DFT results

BaLaAu₄ [#191], (112̄0) surface plane, thickness t = 7.1 Å / HSE06 (remark: doubtful) / work function: 3.38 eV
La4P3F [Cmmm], O substituting for P (site 1 of 2), 1 in 12 / PBEsol / density of states within about 0.4 eV of the Fermi level: 0.434 states/eV per atom
Pd2CuIn [P3m1], (11-20) surface, 4.4 Å film / HSE06 / work function: 4.30 eV
NaAlPb2O6 [R3], neutral Pb vacancy (site 1 of 2), 40-atom cell / DD-r2SCANH / computed gap between filled and empty levels: 0.000 eV / net spin moment of the cell: 4 μB / largest spin moment on one atom: 0.678 μB
TiMo₂Si₂C₅ [#160], vanadium incorporated on the Ti sublattice, 1/4 substitution / BEEF-vdW (remark: doubtful: it includes the strain energy of another functional's geometry) / substitution energy: 0.37 eV
Cs₂PbF₆ [#164], (112̄0) surface plane, thickness t = 6.4 Å / HSE06 / computed smallest direct gap: 5.999 eV
Sn₄Si₃Ge₅ [#8] / PBEsol / formation energy: 0.09 eV/atom
ordered K₀.₂₅Li₀.₇₅TaO₃ [#204], Ge incorporated on the Ta sublattice (Ge_Ta), 1/8 substitution / mTASK / net spin moment of the cell: 1 μB / largest spin moment on one atom: 0.127 μB